Computed values

Ni7PtAl4 (Pm, No. 6) / DFT-r2SCAN / energy of formation -0.55 eV/atom
Mg8N4H3F (R-3m, No. 166) / LC-ωPBE / onset of strong absorption (10 per μm) 8.690 eV / reflectance at 589 nm 6.995 % / refractive index at 589 nm 1.719 / extinction coefficient at 589 nm 0.000 / refractive index at 193 nm 1.903 / extinction coefficient at 193 nm 0.000
Y6RuSb2 (P-62m, No. 189), point defect Ru_{i} (q = 0), 27-atom cell, from the pure elements / vdW-DF (remark: doubtful: it includes the strain energy of another functional's geometry) / defect formation energy 0.51 eV
MgScCu2Ga2 (P-3m1, No. 164), point defect Au_{Cu}, 1 in 12 / r2SCAN+rVV10+SOC / density of states within about 0.4 eV of the Fermi level 0.395 states/eV per atom
Fe2CoPt3Ni2 (Pmmm), Mn substituting for Fe, 1 in 8 / DFT-PBEsol / substitution energy -0.19 eV
AlSCl, point defect V_{Al} (q = 0) in a sheet, 36-atom cell / DFT-r2SCAN / calculated widest gap near the Fermi level 2.923 eV / calculated gap between filled and empty levels 1.285 eV
MgScAu2(110) (Fm-3m, No. 225), 11.7 Å film / DFT-r2SCAN / work function 3.88 eV
Rb2ZrBr6 (I4/m, No. 87), point defect Cs_{Rb}, 1 in 8 / PET-OMat-S (machine-learned potential) / substitution energy -0.20 eV
NbRuNiAl (F-43m, No. 216) / BEEF-vdW / density of states within about 0.4 eV of the Fermi level 0.958 states/eV per atom
Ge2Si7C (R3m), neutral Si vacancy (site 1 of 7), 30-atom cell / GFN1-xTB (tight binding) / density of states within about 0.4 eV of the Fermi level 0.330 states/eV per atom
ordered TiIn0.5Ga0.5 (P4/mmm, No. 123) / SevenNet-l3i5 (machine-learned potential) / energy of formation -0.33 eV/atom
SrLa5In6(100) (Immm, No. 71), 8.3 Å film / N12 (remark: doubtful: it includes the strain energy of another functional's geometry) / surface energy 0.85 J/m2